First-principles data

Calculations on an ordered monolayer of the alkene C12H7F17 (C-H* + R-CH=CH2 → C-CH2CH2R*, R = 1H,1H,2H,2H-perfluorodecyl) on diamond(111), with one H on each top C atom (3.04 molecules per nm², 1 per cell) with rev-vdW-DF2 (remark: this kind of calculation missed its lab check; such changes were mostly too negative) yield a work function shift ΔΦ on coating (vacuum-level step, excluding band bending) of 0.52 eV. With BEEF-vdW on rev-vdW-DF2 geometries, we obtain for an ordered monolayer of the phosphonic acid C11H23O3P (R-PO(OH)2 → RPO3H* + ½ H2, R = undec-10-enyl) on pristine Ni(111) (3.21 × 10¹⁴ molecules/cm², 1 per cell) (remark: this kind of calculation missed its lab check; such changes were mostly too negative) a work function shift relative to the uncoated surface of -0.65 eV. Calculations on an ordered monolayer of the carboxylic acid C19H38O2 (R-COOH → RCOO* + ½ H2, R = octadecyl) on pristine Al(111) (3.63 × 10¹⁴ molecules/cm², 1 per cell) with optB88-vdW on rev-vdW-DF2 geometries (remark: this kind of calculation missed its lab check; such changes were mostly too negative; noisy by about 0.05 eV; a thicker slab binds a little more weakly) yield a work function shift relative to the uncoated surface of -1.64 eV. With BEEF-vdW on rev-vdW-DF2 geometries, we obtain for an ordered monolayer of the carboxylic acid C13H10O2 (R-COOH → RCOO* + ½ H2, R = biphenyl-4-yl) on pristine Ag(111) (3.97 × 10¹⁴ molecules/cm², 2 per cell) (remark: this kind of calculation missed its lab check; such changes were mostly too negative) a work function shift relative to the uncoated surface of -0.50 eV.